Simulation summary

When In3AlPAs3 (space group R3m) (+0.75% biaxial strain in the (0001) plane) is calculated with DFT-LDA, the energy relative to the unstrained structure is 1.179 meV per atom and the half-trace of the in-plane stress tensor (compression negative) is 1.002 GPa.
When lithium nickel oxide (space group C2/m, No. 12) (+3% biaxial strain in the (100) plane) is calculated with MACE-MPA-0 (machine-learned potential), the energy relative to the unstrained structure is 11.39 meV per atom and the half-trace of the in-plane stress tensor (compression negative) is 6.583 GPa.